Crystal; Symmetry; Functional; Bulk modulus B [GPa]; measured
TiCu₆Al₆; Immm, No. 71; r2SCAN meta-GGA; 135; -
CaMg2Au4Zn; R-3m; r2SCAN meta-GGA; 67; -
Zr5Sn3N; P63/mcm; r2SCAN meta-GGA; 127; -
rock-salt barium monoxide; Fm3̄m, No. 225; r2SCAN+rVV10; 79; bulk modulus 68.5 GPa
Mo₃Fe₈Ru; P3m1, No. 156; r2SCAN meta-GGA; 189; -
Cu₂InSeS₂; Cc, No. 9; r2SCAN meta-GGA; 74; -
Zr3NbAl2C2; P3m1; r2SCAN meta-GGA; 142; -
CuZnAs; P63mc; r2SCAN meta-GGA; 81; -
Ti₃BiTe; P2₁/m, No. 11; r2SCAN meta-GGA; 61; -
CaCu2F6; I4/mmm; r2SCAN meta-GGA; 91; -
MgZr2Al; P4/mmm; r2SCAN meta-GGA; 81; -
C₃₂H₃₀Cu₂N₆O₆; P1̄, No. 2; r2SCAN+rVV10; 14; -
molybdenum sulfide selenide; P6̄m2, No. 187; r2SCAN+rVV10; 54; -
MgAu₂F₁₂; C2/c, No. 15; r2SCAN meta-GGA; 29; -
BaCu₂SnSeS₃; P1, No. 1; r2SCAN+rVV10; 42; -
Bi₃AsTe₂; C2/c, No. 15; r2SCAN+rVV10; 50; -
Tl₆UO₆; R3̄, No. 148; r2SCAN meta-GGA; 27; -
breathing pyrochlore CuGaCr₄S₈; -; r2SCAN meta-GGA; 97; -
Y3PdCu2; P4/mmm; r2SCAN meta-GGA; 81; -
PbPd2O4; I41/a; r2SCAN meta-GGA; 127; -
Ni9CuSb2; P4/mmm; r2SCAN meta-GGA; 190; -
Ta₂NbRh; Ama2, No. 40; r2SCAN meta-GGA; 230; -
titania; Pnma, No. 62; r2SCAN meta-GGA; 24; TiO2 (rutile, P42/mnm): bulk modulus 215.5 GPa (adiabatic, ultrasonic)
YPd₆In; P4/mmm, No. 123; r2SCAN meta-GGA; 147; -
cesium tetrabromocuprate(II); Pnma, No. 62; r2SCAN+rVV10; 15; -
Mn₂ScInO₆; R3, No. 146; r2SCAN+U; 174; -
Ba₂Cd₃Bi₄; Cmce, No. 64; r2SCAN+rVV10; 41; -
Ta₆W; R3̄, No. 148; r2SCAN meta-GGA; 216; -
YNi₄Sn; Cmmm, No. 65; r2SCAN meta-GGA; 147; -
Hf3Ti2Al3; P63/mcm; r2SCAN meta-GGA; 120; -
CuCrTiS4; Imma; r2SCAN meta-GGA; 97; -
L12 NiPt₃; -; r2SCAN meta-GGA; 254; -